{"compound": "rhombohedral Zr5C3As2", "space_group": "R-3m, #166", "system": "(10-11) facet", "method": "r2SCAN meta-GGA", "surface energy [J/m²]": 1.88}
{"compound": "Ba15MgZr12Ti4O48", "space_group": "Cm", "system": "(100) surface", "method": "r2SCAN meta-GGA", "surface energy [J/m²]": 1.00}